{"compound": "hexagonal nickel nitride", "space_group": "P-6m2", "method": "LDA", "density of states within about 0.2 eV of the Fermi level [states/eV per atom]": 0.913, "mean Fermi velocity [10⁵ m/s]": 2.032, "spin polarisation near the Fermi level [%]": -32.59, "largest spin moment on one atom [μB]": 0.435}